Computed values

We ran r²SCAN on r²SCAN+rVV10 geometries on an O atom (bonded to C and Hf; one of 3 alike) of intact adsorbed Hf(OMe)4 on amorphous SiO2 with 4.1 OH per nm² (coverage 0.69 per nm²) (remark: one small patch, and a learned potential made the glass; the surface is metastable, as it has a lower form) and found that its Bader effective charge of oxygen in the ground state is -1.22 e, its QTAIM charge of O in the presence of the core hole, including the hole's charge is -0.70 e, its change in adsorbate Bader electron population from the ground state to the core-hole state (overestimates electron transfer) is 0.09 and its spread of initial-state O 1s binding-energy shifts over like sites (maximum minus minimum) is 0.39 eV.